Pd2CaGeSi(100) surface (I4mm), d_slab = 4.2 Å
functional: DFT-HSE06
work function Φ: 3.92 eV

palladium phosphide sulfide (PdPS) (P213), (001) surface plane, d_slab = 5.8 Å
functional: DFT (LDA)
work function Φ: 5.37 eV

Pt2Pd2Sn (C2/m), (001) surface, 13.3 Å film
functional: DFT-PBEsol
work function Φ: 5.19 eV

CuNi3Co2(0001) surface (P-3m1), d_slab = 18.2 Å
functional: DFT-PBEsol
work function Φ: 5.06 eV

SnAg2Pd3(010) surface (Cmmm), d_slab = 12.3 Å
functional: DFT-r2SCAN
work function Φ: 4.36 eV

Al4Co2Ir(0001) surface (R-3m), d_slab = 12.9 Å
functional: DFT-r2SCAN
work function Φ: 4.58 eV

In4ZnCa(110) surface (Cmcm), d_slab = 13.0 Å
functional: DFT (LDA)
work function Φ: 3.50 eV

InTi(110) surface (Pmma), d_slab = 10.2 Å
functional: DFT-HSE06
work function Φ: 3.91 eV

Zn2IrMg2(001) surface (C2/c), d_slab = 13.2 Å
functional: rMS-RPBEl
work function Φ: 3.58 eV

NbTiSc2Ge2(001) surface (P-4m2), d_slab = 7.3 Å
functional: DFT-PBEsol
work function Φ: 2.79 eV

NiPt2W(100) surface (I4/mmm), d_slab = 9.5 Å
functional: rev-vdW-DF2
work function Φ: 5.58 eV

Ca2Cu2Ga (C2/c), (010) surface, 11.1 Å film
functional: DFT-HSE06
work function Φ: 3.12 eV

Al4GaAg2(11-20) surface (R-3m), d_slab = 6.0 Å
functional: DFT-HSE06
work function Φ: 4.30 eV

PtRh(110) surface (I41/amd), d_slab = 8.2 Å
functional: DFT-PBEsol
work function Φ: 5.09 eV

MgCaGe(100) surface (Pnma), d_slab = 7.4 Å
functional: optB86b-vdW
work function Φ: 2.49 eV

Al3NiSc3Si2(10-10) surface (P-62m), d_slab = 22.7 Å
functional: vdW-DF2
work function Φ: 3.71 eV

Mo3Ta2(0001) surface (R-3m), d_slab = 9.3 Å
functional: r²SCAN+SOC
work function Φ: 3.76 eV

Au3Mg4As(10-10) surface (R-3m), d_slab = 4.0 Å
functional: DFT-r2SCAN
work function Φ: 4.08 eV

SnY2Te4(001) surface (C2/m), d_slab = 6.8 Å
functional: DFT-HSE06
work function Φ: 5.54 eV

CuMg5, film, in (10-10) orientation,, ~9 Å thick ({11-20} of the parent hexagonal lattice), outermost Mg replaced by Ag
functional: DFT-HSE06
remark: doubtful
work function Φ: 4.13 eV

AlAgYLa(110) surface (P4mm), d_slab = 5.0 Å
functional: DFT-PBEsol
work function Φ: 3.02 eV

Sn2AgSb(11-20) surface (R-3m), d_slab = 8.4 Å
functional: SCAN+rVV10
work function Φ: 4.39 eV

C54 TiSi2 (Fddd), (110) surface, 8.2 Å film
functional: DFT (LDA)
work function Φ: 4.24 eV
observed: TiSi2 (Fddd): work function = 3.95 eV

In2PdCa, film, in (001) orientation,, t ≈ 8 Å, outermost In atoms replaced with Sn
functional: DFT-r2SCAN
work function Φ: 4.31 eV

Nb3HfC2N2(010) surface (Cm), d_slab = 6.1 Å
functional: DFT-PBEsol
work function Φ: 4.00 eV

NbAlC (P4/nmm), (110) surface, 4.4 Å film
functional: DFT-HSE06
work function Φ: 3.64 eV

MgSc3Ni2 (P4/mmm), (101) surface, 9.1 Å film
functional: DFT-HSE06
work function Φ: 3.56 eV

Al2GaNi4Y(11-20) surface (R-3m), d_slab = 10.0 Å
functional: DFT-PBEsol
work function Φ: 4.41 eV

Ag5Au(110) surface (P4/mmm), d_slab = 8.1 Å
functional: DFT-PBEsol
work function Φ: 4.47 eV

HfMgAs2(11-20) surface (R3m), d_slab = 9.5 Å
functional: DFT (LDA)
work function Φ: 4.72 eV

BaAl2Ge2 (I4/mmm), (100) surface, 4.3 Å film
functional: DFT-HSE06
work function Φ: 3.80 eV

Sc4Te4Se (C2/m), (110) surface, 11.3 Å film
functional: SG4
work function Φ: 3.63 eV